Calculated properties

According to TASK on r2SCAN geometries, InSb (F-43m) with S on 1.56% of the Sb sites (2.3×10²⁰ cm⁻³) (periodic array of neutral dopants, at the undoped r2SCAN+rVV10 lattice, no spin-orbit coupling) (remark: not checked against measurements) has a free-electron density normalized to the dopant density (n/N<sub>dop</sub>) of 1. According to LAK on r2SCAN geometries, β-Ga<sub>2</sub>O<sub>3</sub> (C2/m) with substitutional Re_Ga at a concentration of 3.2×10²¹ cm⁻³ (8.33% of Ga sites) (periodic array of neutral dopants, site beside 6 O, at the undoped r2SCAN lattice, no spin-orbit coupling) (remark: not checked against measurements; one dopant per cell can't show mixed charge states; dopant states pin the Fermi level, so the carrier count is an estimate) has a free-electron density normalized to the dopant density (n/N<sub>dop</sub>) of 0.10. At the TASK on r2SCAN geometries level, wurtzite CdSe (P63mc) with I on 1.39% of the Se sites (2.4×10²⁰ cm⁻³) (periodic array of neutral dopants, at the undoped r2SCAN+rVV10 lattice, no spin-orbit coupling) (remark: not checked against measurements) shows a free-electron density normalized to the dopant density (n/N<sub>dop</sub>) of 1. At the TASK on r2SCAN geometries level, 1.4×10²¹ cm⁻³ Se-doped GaAlAs<sub>2</sub> (P-4m2 host, As-site dopant fraction 6.25%) (ordered alloy, periodic array of neutral dopants, at the undoped r2SCAN lattice, no spin-orbit coupling) (remark: not checked against measurements) shows a free-electron density normalized to the dopant density (n/N<sub>dop</sub>) of 1. At the r²SCAN level, Mo-doped MgZnO<sub>2</sub> (Pmc2₁) with 3.12% of the Zn sites replaced by Mo (6.6×10²⁰ cm⁻³) (ordered alloy, periodic array of neutral dopants, at the undoped r2SCAN lattice, site symmetry 1, no spin-orbit coupling) (remark: not checked against measurements; another form is close in energy, and other methods may prefer it; one dopant per cell can't show mixed charge states) shows a free-electron density normalized to the dopant density (n/N<sub>dop</sub>) of 1. At the LAK on r2SCAN geometries level, Pmc21 MgZnO<sub>2</sub> doped with 1.3×10^21 cm^-3 Zr on Mg sites (6.25% substitution) (ordered alloy, periodic array of neutral dopants, at the undoped r2SCAN lattice, no spin-orbit coupling) (remark: not checked against measurements) shows a free-electron density normalized to the dopant density (n/N<sub>dop</sub>) of 2.